Rb₂AgVS₄ (Fddd, no. 70) by r²SCAN+rVV10 => 3p orbital population per S atom (occupied states) 4.8, VBM-referenced center of mass of the occupied S 3p partial DOS -2.20 eV
ZrSi2-type LuGe₂ by r²SCAN => 4p orbital population per Ge atom (occupied states) 2.7, centroid of the occupied Ge 4p PDOS (E_F = 0) -2.81 eV
TiTe₅ (Cm, no. 8) by r²SCAN+rVV10 => 3d orbital population per Ti atom (occupied states) 2.9, VBM-referenced center of mass of the occupied Ti 3d partial DOS -2.16 eV, 5s orbital population per Te atom (occupied states) 1.9, VBM-referenced center of mass of the occupied Te 5s partial DOS -11.44 eV, 5p orbital population per Te atom (occupied states) 4.1, VBM-referenced center of mass of the occupied Te 5p partial DOS -3.16 eV
GdNbO₄ (C2/c, no. 15) by r²SCAN => 2p orbital population per O atom (occupied states) 4.8, VBM-referenced center of mass of the occupied O 2p partial DOS -2.08 eV